Relaxed structures from a DFT study of Ga on Si's site at the C core of the Lomer edge dislocation in SiC (F-43m)

They can include metastable forms and reference structures, such as a clean host or a free molecule. Learned potentials proposed many of the starting structures, and made any amorphous part.

The defect in the dipole's cell (C280GaSi279, charge -1), relaxed in r2SCAN:
560
Lattice="15.3561 -15.482 -1.5404 15.3562 15.482 1.5401 0 0 12.3218" pbc="T T T"
Si 15.309 -13.821 -0.001
C 16.968 -12.724 0
C 13.915 -12.65 0
Si 15.75 -9.395 0.001
Si 18.829 -9.442 0
Si 12.737 -9.32 0
Si 9.729 -9.207 0.001
C 20.433 -8.355 0
C 14.277 -8.263 0
C 17.316 -8.302 0.001
C 8.187 -8.192 0.001
C 11.271 -8.205 0.001
Si 6.648 -5.161 0
Si 9.726 -5.162 0
Si 12.736 -5.072 0
Si 15.734 -4.988 0
Si 18.825 -4.947 0
Si 21.969 -4.886 0.004
Si 25.121 -4.888 0.004
C 8.187 -4.176 0
C 5.177 -4.058 0
C 11.197 -4.058 0
C 14.165 -3.906 0
C 17.216 -3.86 0
C 20.341 -3.792 0
C 26.754 -3.812 0.01
C 23.535 -3.715 0.01
Si 7.037 -1.04 0
Si 9.337 -1.04 0
Si 4.174 -0.678 0
Si 12.198 -0.678 0
Si 1.119 -0.582 -0.002
Si 15.252 -0.583 0
Si 18.358 -0.515 -0.001
Si 28.721 -0.516 -0.005
Si 21.556 -0.365 -0.004
Si 25.516 -0.391 -0.002
C 15.064 -14.906 1.54
Si 14.071 -11.566 1.54
Si 17.121 -11.632 1.54
C 18.76 -10.561 1.54
C 15.665 -10.488 1.54
C 12.676 -10.373 1.54
Si 8.188 -7.182 1.54
Si 11.273 -7.186 1.54
Si 14.288 -7.196 1.54
Si 17.328 -7.191 1.54
Si 20.436 -7.207 1.541
Si 23.544 -7.213 1.541
C 6.64 -6.174 1.54
C 9.735 -6.174 1.54
C 12.778 -6.117 1.54
C 15.789 -6.081 1.54
C 18.869 -6.075 1.54
C 21.986 -6.045 1.542
Si 8.187 -3.174 1.54
Si 5.249 -3.016 1.54
Si 11.125 -3.017 1.54
Si 14.042 -2.822 1.54
Si 17.099 -2.758 1.54
Si 20.261 -2.667 1.539
Si 26.825 -2.673 1.541
Si 23.549 -2.546 1.542
C 6.771 -2.049 1.54
C 9.603 -2.049 1.54
C 3.928 -1.759 1.54
C 12.445 -1.759 1.54
C 15.465 -1.67 1.54
C 18.56 -1.612 1.54
C 28.524 -1.614 1.54
C 21.773 -1.482 1.54
Si 6.232 1.434 1.54
Si 10.141 1.434 1.54
Si 3.044 1.597 1.54
Si 13.328 1.597 1.54
Si 16.419 1.662 1.54
Si 19.441 1.758 1.539
Si 27.643 1.753 1.535
Si 22.256 2.085 1.539
Si 24.832 2.08 1.535
C 8.188 2.407 1.54
C 4.779 2.655 1.54
C 11.595 2.653 1.54
C 14.763 2.756 1.54
C 17.815 2.83 1.54
C 20.701 3.05 1.541
C 26.385 3.048 1.54
C 23.544 3.323 1.541
Si 6.623 5.944 1.54
Si 9.753 5.943 1.54
Si 12.903 6.038 1.54
Si 15.983 6.085 1.54
Si 18.992 6.165 1.541
Si 22.001 6.278 1.542
C 8.188 7.106 1.54
C 11.299 7.124 1.54
C 14.417 7.175 1.54
C 17.453 7.219 1.541
C 20.459 7.278 1.542
Si 18.994 10.411 1.54
Si 12.909 10.527 1.545
Si 15.996 10.494 1.54
C 14.514 11.62 1.54
C 17.566 11.576 1.54
C 25.312 -1.486 1.555
Si 15.309 -13.821 3.082
C 16.968 -12.724 3.081
C 13.915 -12.65 3.08
Si 15.749 -9.395 3.079
Si 18.828 -9.443 3.08
Si 12.737 -9.32 3.08
Si 9.729 -9.207 3.08
C 20.431 -8.357 3.08
C 14.277 -8.263 3.08
C 17.316 -8.303 3.079
C 8.187 -8.192 3.079
C 11.271 -8.205 3.08
Si 6.648 -5.161 3.081
Si 9.726 -5.162 3.081
Si 12.735 -5.072 3.081
Si 15.733 -4.989 3.08
Si 18.824 -4.948 3.08
Si 21.968 -4.885 3.08
Si 25.121 -4.887 3.08
C 8.187 -4.176 3.081
C 5.177 -4.058 3.081
C 11.197 -4.058 3.081
C 14.165 -3.906 3.081
C 17.216 -3.86 3.08
C 20.341 -3.792 3.08
C 26.747 -3.8 3.08
C 23.542 -3.703 3.08
Si 7.037 -1.04 3.08
Si 9.337 -1.04 3.08
Si 4.173 -0.677 3.08
Si 12.199 -0.678 3.08
Si 1.119 -0.583 3.081
Si 15.252 -0.583 3.08
Si 18.358 -0.516 3.08
Si 28.725 -0.518 3.08
Si 21.555 -0.366 3.08
Si 25.532 -0.371 3.08
C 5.896 0.376 3.08
C 10.478 0.376 3.08
C 2.797 0.515 3.08
C 13.577 0.514 3.08
C 16.665 0.576 3.08
C 19.761 0.674 3.08
C 27.324 0.673 3.08
C 22.725 1.069 3.08
C 24.363 1.069 3.08
Si 8.188 3.575 3.08
Si 4.906 3.76 3.08
Si 11.468 3.759 3.08
Si 14.609 3.849 3.08
Si 17.659 3.918 3.08
Si 20.61 4.1 3.08
Si 26.477 4.097 3.08
Si 23.545 4.285 3.08
C 6.596 4.78 3.08
C 9.779 4.779 3.08
C 12.972 4.918 3.08
C 16.067 4.991 3.08
C 19.054 5.109 3.08
C 22.014 5.271 3.08
C 25.074 5.271 3.08
Si 11.297 8.273 3.082
Si 14.406 8.286 3.082
Si 17.442 8.288 3.08
Si 20.457 8.298 3.081
C 9.743 9.435 3.083
C 12.867 9.397 3.083
C 15.942 9.399 3.08
C 18.952 9.366 3.08
Si 14.628 12.723 3.08
Si 17.686 12.661 3.08
C 16.264 13.812 3.08
C 15.066 -14.904 4.622
Si 14.078 -11.559 4.619
Si 17.124 -11.63 4.62
C 18.762 -10.56 4.62
C 15.669 -10.483 4.618
C 12.677 -10.373 4.619
Si 8.187 -7.184 4.621
Si 11.273 -7.188 4.621
Si 14.288 -7.196 4.621
Si 17.327 -7.192 4.62
Si 20.436 -7.207 4.619
Si 23.544 -7.213 4.619
C 6.64 -6.175 4.621
C 9.734 -6.175 4.621
C 12.778 -6.118 4.621
C 15.789 -6.082 4.62
C 18.869 -6.075 4.62
C 21.986 -6.045 4.618
Si 8.187 -3.174 4.621
Si 5.249 -3.016 4.621
Si 11.125 -3.017 4.621
Si 14.042 -2.822 4.621
Si 17.099 -2.758 4.621
Si 20.261 -2.667 4.621
Si 26.825 -2.673 4.62
Si 23.549 -2.546 4.619
C 6.771 -2.049 4.621
C 9.603 -2.049 4.621
C 3.928 -1.759 4.621
C 12.445 -1.759 4.621
C 15.465 -1.67 4.621
C 18.56 -1.612 4.621
C 28.524 -1.614 4.621
C 21.773 -1.482 4.621
C 25.312 -1.486 4.606
Si 6.232 1.434 4.621
Si 10.141 1.434 4.621
Si 3.044 1.597 4.621
Si 13.329 1.597 4.621
Si 16.419 1.662 4.621
Si 19.441 1.758 4.621
Si 27.643 1.753 4.626
Si 22.256 2.085 4.622
Si 24.832 2.08 4.626
C 8.188 2.407 4.621
C 4.779 2.655 4.621
C 11.596 2.653 4.621
C 14.763 2.756 4.621
C 17.815 2.831 4.62
C 26.385 3.048 4.62
C 20.701 3.05 4.62
C 23.544 3.323 4.62
Si 6.622 5.942 4.62
Si 9.753 5.942 4.621
Si 12.904 6.036 4.621
Si 15.984 6.083 4.62
Si 18.992 6.165 4.62
Si 22.001 6.278 4.619
C 8.187 7.104 4.621
C 11.3 7.122 4.621
C 14.419 7.172 4.62
C 17.453 7.219 4.62
C 20.459 7.278 4.619
Si 18.994 10.411 4.621
Si 12.909 10.529 4.621
Si 15.996 10.493 4.621
C 14.514 11.62 4.621
C 17.565 11.576 4.621
Si 15.317 -13.816 6.162
C 16.975 -12.721 6.16
C 13.931 -12.635 6.153
Si 15.75 -9.395 6.16
Si 18.83 -9.442 6.161
Si 12.737 -9.322 6.161
Si 9.729 -9.21 6.161
C 20.433 -8.355 6.161
C 14.277 -8.264 6.161
C 17.317 -8.302 6.161
C 8.187 -8.194 6.161
C 11.27 -8.207 6.161
Si 6.648 -5.162 6.161
Si 9.726 -5.162 6.161
Si 12.735 -5.073 6.161
Si 15.734 -4.989 6.161
Si 18.825 -4.947 6.161
Si 21.969 -4.886 6.157
Si 25.121 -4.888 6.156
C 8.187 -4.177 6.161
C 5.178 -4.059 6.161
C 11.197 -4.059 6.161
C 14.165 -3.906 6.161
C 17.216 -3.86 6.161
C 20.341 -3.792 6.161
C 26.754 -3.812 6.151
C 23.535 -3.715 6.151
Si 7.037 -1.04 6.161
Si 9.337 -1.04 6.161
Si 4.174 -0.677 6.161
Si 12.198 -0.678 6.161
Si 1.119 -0.582 6.163
Si 15.252 -0.583 6.161
Si 18.358 -0.515 6.162
Si 28.721 -0.516 6.166
Si 21.556 -0.365 6.165
Si 25.516 -0.39 6.163
C 5.897 0.376 6.161
C 10.478 0.376 6.161
C 2.799 0.515 6.162
C 13.576 0.514 6.161
C 16.664 0.576 6.161
C 19.759 0.675 6.161
C 27.324 0.675 6.165
C 22.723 1.071 6.162
C 24.361 1.066 6.163
Si 8.188 3.575 6.161
Si 4.908 3.761 6.161
Si 11.468 3.759 6.161
Si 14.608 3.849 6.161
Si 17.657 3.919 6.161
Si 20.607 4.105 6.158
Si 26.476 4.096 6.163
Si 23.541 4.292 6.157
C 6.597 4.78 6.161
C 9.779 4.779 6.161
C 12.971 4.918 6.161
C 16.066 4.992 6.161
C 19.05 5.112 6.159
C 22.01 5.276 6.156
C 25.074 5.273 6.158
Si 11.297 8.273 6.16
Si 14.406 8.285 6.16
Si 17.442 8.287 6.161
Si 20.458 8.296 6.161
C 9.743 9.435 6.158
C 12.867 9.397 6.158
C 15.942 9.399 6.161
C 18.952 9.365 6.161
Si 14.629 12.723 6.162
Si 17.686 12.661 6.161
C 16.264 13.812 6.161
C 25.282 -1.565 7.611
C 15.093 -14.901 7.701
Si 14.079 -11.56 7.701
Si 17.126 -11.629 7.701
C 18.764 -10.559 7.701
C 15.67 -10.483 7.701
C 12.678 -10.373 7.701
Si 8.187 -7.185 7.701
Si 11.272 -7.188 7.701
Si 14.288 -7.197 7.701
Si 17.328 -7.191 7.701
Si 20.438 -7.204 7.701
Si 23.545 -7.209 7.701
C 6.64 -6.176 7.701
C 9.734 -6.176 7.701
C 12.778 -6.118 7.701
C 15.789 -6.082 7.701
C 18.869 -6.074 7.701
C 21.989 -6.039 7.701
Si 8.187 -3.175 7.701
Si 5.249 -3.017 7.701
Si 11.125 -3.017 7.701
Si 14.042 -2.822 7.701
Si 17.1 -2.758 7.701
Si 20.266 -2.663 7.702
Si 26.805 -2.674 7.688
Si 23.571 -2.548 7.685
C 6.771 -2.049 7.701
C 9.604 -2.049 7.701
C 3.929 -1.759 7.701
C 12.446 -1.759 7.701
C 15.465 -1.671 7.701
C 18.56 -1.611 7.701
C 28.519 -1.612 7.702
C 21.776 -1.48 7.701
Si 6.235 1.435 7.701
Si 10.14 1.434 7.701
Si 3.049 1.599 7.702
Si 13.328 1.597 7.701
Si 16.417 1.662 7.701
Si 19.438 1.761 7.702
Si 27.665 1.77 7.708
Si 22.248 2.099 7.699
Si 24.823 2.082 7.716
C 8.189 2.407 7.701
C 4.783 2.656 7.701
C 11.595 2.653 7.701
C 14.761 2.757 7.701
C 17.812 2.832 7.701
C 26.385 3.049 7.7
C 20.692 3.058 7.696
C 23.538 3.334 7.689
Si 6.623 5.944 7.701
Si 9.753 5.943 7.701
Si 12.903 6.038 7.701
Si 15.983 6.085 7.701
Si 18.992 6.164 7.701
Si 22.002 6.274 7.7
C 8.188 7.106 7.701
C 11.3 7.124 7.701
C 14.417 7.175 7.701
C 17.453 7.219 7.701
C 20.459 7.276 7.701
Si 18.994 10.411 7.701
Si 12.909 10.527 7.697
Si 15.996 10.494 7.701
C 14.514 11.62 7.701
C 17.566 11.575 7.701
Si 15.317 -13.816 9.24
C 16.976 -12.721 9.242
C 13.931 -12.635 9.249
Si 15.75 -9.395 9.242
Si 18.83 -9.442 9.241
Si 12.737 -9.321 9.241
Si 9.729 -9.21 9.241
C 20.434 -8.354 9.241
C 14.278 -8.264 9.242
C 17.317 -8.302 9.242
C 8.187 -8.194 9.242
C 11.27 -8.207 9.241
Si 6.648 -5.162 9.241
Si 9.726 -5.162 9.241
Si 12.736 -5.073 9.241
Si 15.734 -4.989 9.241
Si 18.826 -4.946 9.241
Si 21.975 -4.877 9.241
Si 25.12 -4.881 9.241
C 8.187 -4.177 9.241
C 5.177 -4.059 9.241
C 11.197 -4.059 9.241
C 14.165 -3.906 9.241
C 17.217 -3.86 9.241
C 20.343 -3.791 9.241
C 26.741 -3.796 9.241
C 23.547 -3.7 9.241
Si 7.039 -1.04 9.241
Si 9.338 -1.04 9.241
Si 4.18 -0.677 9.241
Si 12.198 -0.678 9.241
Si 1.133 -0.581 9.241
Si 15.251 -0.583 9.241
Si 18.357 -0.514 9.241
Si 28.739 -0.501 9.241
Si 21.56 -0.358 9.241
Ga 25.548 -0.388 9.241
C 5.902 0.377 9.241
C 10.478 0.376 9.241
C 2.809 0.516 9.242
C 13.576 0.514 9.241
C 16.662 0.577 9.241
C 19.755 0.678 9.241
C 27.429 0.743 9.241
C 22.699 1.1 9.241
C 24.314 1.132 9.241
Si 8.188 3.576 9.242
Si 4.909 3.762 9.242
Si 11.468 3.76 9.242
Si 14.608 3.85 9.241
Si 17.656 3.919 9.241
Si 20.607 4.103 9.241
Si 26.478 4.094 9.241
Si 23.543 4.283 9.241
C 6.598 4.781 9.242
C 9.779 4.78 9.242
C 12.971 4.919 9.242
C 16.065 4.993 9.242
C 19.05 5.111 9.241
C 22.012 5.272 9.241
C 25.074 5.269 9.241
Si 11.295 8.277 9.241
Si 14.404 8.289 9.242
Si 17.442 8.287 9.241
Si 20.458 8.295 9.241
C 9.743 9.439 9.241
C 12.863 9.403 9.241
C 15.942 9.4 9.242
C 18.952 9.364 9.241
Si 14.623 12.727 9.242
Si 17.686 12.661 9.241
C 16.265 13.811 9.242
C 15.066 -14.904 10.78
Si 14.078 -11.559 10.783
Si 17.125 -11.63 10.782
C 18.763 -10.56 10.782
C 15.669 -10.483 10.784
C 12.677 -10.373 10.783
Si 8.187 -7.184 10.782
Si 11.273 -7.188 10.781
Si 14.288 -7.196 10.782
Si 17.328 -7.191 10.782
Si 20.438 -7.204 10.781
Si 23.545 -7.209 10.782
C 6.64 -6.176 10.782
C 9.734 -6.175 10.782
C 12.778 -6.118 10.782
C 15.789 -6.082 10.782
C 18.869 -6.074 10.782
C 21.989 -6.039 10.782
Si 8.187 -3.175 10.781
Si 5.249 -3.017 10.782
Si 11.125 -3.017 10.781
Si 14.042 -2.822 10.781
Si 17.1 -2.758 10.781
Si 20.266 -2.663 10.781
Si 26.805 -2.674 10.794
Si 23.571 -2.548 10.797
C 6.771 -2.049 10.781
C 9.604 -2.049 10.782
C 3.929 -1.759 10.782
C 12.446 -1.759 10.781
C 15.465 -1.67 10.781
C 18.56 -1.611 10.781
C 28.519 -1.612 10.78
C 21.776 -1.48 10.782
Si 6.235 1.435 10.782
Si 10.14 1.434 10.782
Si 3.05 1.599 10.781
Si 13.328 1.597 10.782
Si 16.417 1.662 10.781
Si 19.438 1.761 10.781
Si 27.665 1.77 10.774
Si 22.248 2.099 10.784
Si 24.823 2.082 10.767
C 8.189 2.407 10.782
C 4.783 2.656 10.782
C 11.595 2.653 10.782
C 14.761 2.757 10.782
C 17.812 2.832 10.782
C 26.384 3.048 10.783
C 20.691 3.058 10.786
C 23.538 3.334 10.793
Si 6.624 5.945 10.782
Si 9.753 5.944 10.782
Si 12.903 6.038 10.782
Si 15.982 6.085 10.782
Si 18.992 6.164 10.782
Si 22.002 6.274 10.782
C 8.188 7.107 10.782
C 11.299 7.125 10.782
C 14.417 7.176 10.782
C 17.453 7.219 10.782
C 20.459 7.276 10.782
Si 18.994 10.411 10.781
Si 12.903 10.537 10.782
Si 15.994 10.495 10.782
C 14.512 11.621 10.782
C 17.565 11.575 10.782
C 25.282 -1.565 10.871
C 5.897 0.376 12.322
C 10.478 0.376 12.322
C 2.799 0.515 12.321
C 13.576 0.514 12.322
C 16.664 0.576 12.322
C 19.759 0.675 12.322
C 27.324 0.675 12.317
C 22.723 1.071 12.32
C 24.361 1.066 12.32
Si 8.188 3.576 12.322
Si 4.908 3.761 12.322
Si 11.468 3.76 12.322
Si 14.608 3.85 12.322
Si 17.657 3.919 12.322
Si 20.607 4.105 12.324
Si 26.476 4.096 12.319
Si 23.541 4.292 12.326
C 6.598 4.781 12.322
C 9.779 4.78 12.322
C 12.971 4.919 12.322
C 16.066 4.993 12.322
C 19.05 5.112 12.324
C 22.01 5.276 12.326
C 25.074 5.273 12.324
Si 11.295 8.277 12.322
Si 14.404 8.289 12.321
Si 17.442 8.287 12.322
Si 20.457 8.296 12.322
C 9.743 9.439 12.323
C 12.863 9.403 12.322
C 15.942 9.4 12.322
C 18.952 9.365 12.322
Si 14.623 12.727 12.321
Si 17.686 12.661 12.322
C 16.265 13.812 12.321
